Computed values

InGaZnO4 (space group P2/m, No. 10), Ir_{Ga} center, Ga and Zn ordered in rows, charge +1, spin 1/2, about Cs symmetry, nucleus: Ir with 5 O at 1.89 to 2.06 Å, part of the defect and with the most spin by DFT-HSE06 (remark: transition-metal guests' couplings missed their lab check; much of the isotropic part may be the PAW potential's error; the PAW potential made test molecules' isotropic parts too large; the orbital term is left out, and may be large; the isotropic part lacks core polarization; in a test radical the isotropic part was over 25% off the all-electron value) → isotropic ¹⁹³Ir hyperfine coupling a -86.0 MHz
α-quartz SiO2 (space group P3221), Li on Si's site, in the growth that favours it most, with chemical potentials relative to the elements of -3.14 eV for Li and -6.86 eV for Si by r²SCAN with HSE06 band edges (remark: not checked against measurements) → ΔEf(q = 0) with the Fermi energy at the VBM 7.13 eV